## Ti₂O₃(SO₄) (Pna2₁)
DFT-HSE06 results
heat of formation: -2.44 eV per atom

## Be₃O₂F₂ (Cmc2₁)
DFT-r2SCAN results
heat of formation: -3.17 eV per atom

## SnGeS₂ (Pmc2₁)
DFT-r2SCAN results
heat of formation: -0.36 eV per atom

## vanadium sesquioxide (V₂O₃) (C2/m)
r2SCAN+U results
heat of formation: -2.35 eV per atom
expt.: V2O3 (R-3c): formation enthalpy -290 kcal/mol, or -2.52 eV/atom (298 K)

## LiEuAs (P63/mmc)
r2SCAN+rVV10 results
heat of formation: -1.21 eV per atom

## TbB3O6 (P63)
DFT-PBE results
heat of formation: -2.54 eV per atom

## NaV₂F₆ (C2/m)
DFT-r2SCAN results
heat of formation: -3.18 eV per atom

## MnZn2As2 (I-42m)
r2SCAN+rVV10 results
heat of formation: -0.24 eV per atom